With DD-RSH-CAM, we obtain for the Gd_Al defect in ordered In0.125Al0.875N (Cm) (alloy with ordered site occupancy, 2a crystallographic site with 4 adjacent nitrogen atoms, 1.91 Å away on average) (remark: 4f levels left out) a transition level above valence band (+1/0) of 0.62 eV and a transition level below conduction band (+1/0) of 4.60 eV.